DFT results

formula  system  functional  closest gold–carbon distance, charge state -1 [Å]  off-centre displacement of the Au atom at charge -1 [Å]  closest gold–carbon distance, charge state -2 [Å]  off-centre displacement of the Au atom at charge -2 [Å]
3C-silicon carbide  Au_Si center  DD-RSH-CAM  2.11  0.06  2.14  0.01